orthorhombic AuCuPd2V6 (space group Amm2, no. 38), ε = -3% along [001], all other strain components zero / optB86b-vdW / D(E) averaged from about 0.2 eV below to about 0.2 eV above E_F: 0.851 states/eV per atom
WRuAl2 (space group Ama2) / DFT-HSE06 (remark: doubtful) / D(E) averaged from about 0.2 eV below to about 0.2 eV above E_F: 0.330 states/eV per atom
Sr2CaCu (space group P4mm) / DFT-r2SCAN (remark: doubtful) / D(E) averaged from about 0.2 eV below to about 0.2 eV above E_F: 0.928 states/eV per atom / average v_F: 3.303 10⁵ m/s
tetragonal Ag3Pd (space group I4/mmm, no. 139) / DFT (LDA) / D(E) averaged from about 0.2 eV below to about 0.2 eV above E_F: 0.279 states/eV per atom / relative energy E_rel (reference: Pm-3m structure): 0.47 meV atom⁻¹